Simulation summary

- rhombohedral Ba₂GePt (R3m, No. 160): r2SCAN+rVV10 average Bader volume of Ba 48.4 Å3, average Bader volume of Pt 29.9 Å3, average Bader volume of Ge 26.0 Å3
- orthorhombic Ga₅Ru₆Ti (Cmmm, No. 65): r2SCAN reflectance trough wavelength 670 nm, dip reflectance 35 %
- tetragonal BiGe₅Y₈ (I-4, No. 82): r2SCAN total spin mag. moment incl. SO coupling 0.84 μB per formula unit
- triclinic Al₂MnSSe₃ (P1, No. 1): r2SCAN critical temperature for antiferromagnetic order 8.8 K, mean-field critical temperature 13 K, Curie–Weiss temperature -22 K, spin wave (SW) bandwidth WSW 1.8 meV, highest magnon speed 1.4 km s⁻¹, min. magnon speed 0.32 km s⁻¹
- Hf2CoAl3 (P63/mmc): r2SCAN ħω_p 2.69 eV, √⟨v_F²⟩ 2.90 ×10⁵ m/s, λ × ρ0 22.9 ×10⁻¹⁶ Ω m², smallest intraband plasma frequency 2.25 eV, ħω_p (max) 3.40 eV, resistivity × MFP along the best axis 15.5 ×10⁻¹⁶ Ω m²
- Pd4AuB (C2/c): r2SCAN unscreened Drude plasma frequency ħω_p 4.94 eV, minimum unscreened plasma energy over polarizations 4.32 eV, energy of the lowest plasmon mode 21.64 eV, localised surface plasmon Q factor (−ε1/ε2) for 633 nm light 0.38, total solar absorptance of an opaque surface 36 %, visible transmittance T_vis at a film thickness of 10 nm 28 %
- KTl2MnBr6 (P-1): r2SCAN+U+rVV10 Mn–Br nearest-neighbor distance 2.47 Å, K–Br nearest-neighbor distance 3.16 Å, Tl–Br nearest-neighbor distance 3.26 Å
- tetragonal BGa₈Ir₄ (I4₁/acd, No. 142): r2SCAN compression modulus 182 GPa
- AuNpCl6 (P-1): r2SCAN+rVV10 shifted to the HSE06 gap refractive index at 589 nm at 59° to the c axis 2.18, principal refractive index at 589 nm (30° from a) 2.25, refractive index at 589 nm at 50° to the c axis 2.65
- Nb2Mn21C6 (Fm-3m): r2SCAN ⟨q_Bader⟩(Nb) 0.87 e, ⟨q_Bader⟩(Mn) 0.35 e, ⟨q_Bader⟩(C) -1.50 e
- tetragonal Cu₃Ga₁₆Sc₄ (P4/mmm, No. 123): r2SCAN reflectivity at 450 nm 66 %, reflectivity at 550 nm 67 %, reflectivity at 633 nm 66 %, reflectivity at 650 nm 66 %
- monoclinic Br₂CoFK (P2₁/m, No. 11): r2SCAN+U+rVV10 absolute value of eQV_zz/h at the cobalt nucleus 87.8 MHz, max. NQR freq. (Co) 18.1 MHz, main component Vzz of the EFG tensor at F 6.97 ×10²¹ V/m², EFG asymmetry parameter η at the F site 0.55
- MgNi2 (P63/mmc): r2SCAN+SOC magnetocrystalline anisotropy coefficient 0.14 MJ/m³, MAE 0.016 meV per magnetic atom, magnetic polarization J (spin only) 0.24 T
- hexagonal MnPt₃ (P6₃/mmc, No. 194): r2SCAN+SOC orbital moment per Mn atom (M ∥ c) 0.019 Bohr magnetons, orbital moment per Pt atom (M ∥ c) 0.019 Bohr magnetons, orbital contribution to the Mn magnetic moment with spins oriented along the a axis 0.016 Bohr magnetons, orbital contribution to the Pt magnetic moment with spins oriented along the a axis 0.014 Bohr magnetons
- orthorhombic C₇H₁₈N₂ (Cmc2₁, No. 36): r2SCAN+rVV10 average Bader volume of C 7.9 Å3, average Bader volume of H 6.0 Å3, average Bader volume of N 14.8 Å3
- orthorhombic GaS₅Y₇ (Cmcm, No. 63): r2SCAN mean energy of the filled sulfur 3p states measured from the Fermi level -5.41 eV
- triclinic CuF₆Pu (P-1, No. 2): r2SCAN+U copper 3d occupation number per atom 9.1, Cu 3d-band center vs. VBM (occupied states) -2.03 eV, plutonium 6d occupation number per atom 1.1, Pu 6d-band center vs. VBM (occupied states) -4.65 eV, plutonium 5f occupation number per atom 4.6, Pu 5f-band center vs. VBM (occupied states) -1.94 eV
- orthorhombic Nb₂W (Fmmm, No. 69): r2SCAN Nb–W nearest-neighbor distance 2.77 Å
- tetragonal BrCl₂K₇O₂ (I4/mmm, No. 139): r2SCAN+rVV10 E_form -1.68 eV/atom
- CsSn2(AsO4)3 (R-3c): r2SCAN shifted to the HSE06 gap direct absorption onset at α = 1 μm⁻¹ 4.91 eV, calculated absorption threshold measured from the band-gap energy 0.67 eV, direct absorption onset at α = 10 μm⁻¹ 5.72 eV, α_direct at λ = 589 nm 0.00 per μm, theoretical maximum power conversion efficiency of a 0.5 μm thick solar cell from direct absorption 0.0 %
- rhombohedral Al₃Mg₂MoS₈ (R-3m, No. 166): r2SCAN shifted to the HSE06 gap n∞ 2.36, high-frequency relative permittivity 5.57, n(589 nm) 2.47, long-wavelength birefringence 0.104, double refraction for 589 nm light 0.143, Abbe number (νd) 15
- FeCoAs4 (P2/m): r2SCAN elastic stiffness C46 1.6 GPa
- hexagonal CoGe₂Zr₆ (P-62m, No. 189): r2SCAN imaginary dielectric function ε2 (interband only) at 3 eV 12, imaginary dielectric function ε2 (interband only) at 5 eV 11
- TaSe3 (P21/m): HSE06 calculated band-gap energy (incl. SOC) 0.00 eV